Computed values

## BaNiGa3 (I4mm)
DFT (r2SCAN) results
density: 6.50 g/cm³
energy above competing phases: 119 meV/atom
cohesive energy: 3.43 eV/atom
states at Fermi level: 0.55 per eV per atom

## CaVO3(OH) (P1)
an optimally tuned hybrid results
calculated band gap: 6.10 eV

## GaIn3As3P (strain: −1.8%)
golden rule with model ε(q) on k·p from HSE with spin-orbit coupling, exact exchange interpolated by composition results
log10 of the direct electron Auger coefficient Cn: -29.80 cm⁶/s
log10 of the direct hole Auger coefficient Cp: -28.23 cm⁶/s

## Li3Pd8Pb5 (110) (Pm-3m)
r2SCAN+rVV10 results
surface energy: 0.84 J/m2

## ScMg2 (Cmcm)
DFT (r2SCAN) results
remark: the magnetic order is undecided
magnetic moment: 0.16 μB/atom

## BaRu2SiAs (I4mm)
DFT (r2SCAN) results
density: 7.06 g/cm³
energy above competing phases: 58 meV/atom
cohesive energy: 5.18 eV/atom
states at Fermi level: 0.43 per eV per atom

## La4Pb (I4/m)
r2SCAN+rVV10 results
density: 7.71 g/cm³
energy above competing phases: 51 meV/atom
cohesive energy: 4.36 eV/atom
states at Fermi level: 1.24 per eV per atom

## Gd3Y2Pt2Pb (I-42m)
DFT (r2SCAN) results
density: 9.68 g/cm³
energy above competing phases: 13 meV/atom
cohesive energy: 5.24 eV/atom
states at Fermi level: 0.82 per eV per atom

## BiHfF7 (P42nm)
DFT (r2SCAN) results
volume: 16.4 Å³/atom

## Mg2(difluoroterephthalate)(terephthalate)(dabco) at +1% strain
PBE-D3 results
binding of NF3: 16.7 kJ/mol
density: 0.716 g/cm³
largest sphere that fits: 9.36 Å
largest sphere that passes: 7.6 Å

## YBi2O4I (P4/mmm)
hybrid DFT (HSE06) results
calculated least direct gap: 2.68 eV

## TlLaO2 (P-3m1)
r2SCAN+rVV10 results
density: 8.15 g/cm³
cohesive energy: 5.64 eV/atom

## IrPtSi3 (P-3m1), (10-10) surface
DFT (r2SCAN) results
work function: 4.90 eV

## K2CdO2 (I4/mmm)
DD-r2SCANH with spin-orbit coupling results
calculated band gap: 4.62 eV

## Na2ScBr4F (I4/m)
r2SCAN+rVV10 results
density: 3.20 g/cm³
energy above competing phases: 34 meV/atom
cohesive energy: 3.89 eV/atom

## Nb12Os4O (R32), spin-unpolarized
DFT (r2SCAN) results
volume: 16.5 Å³/atom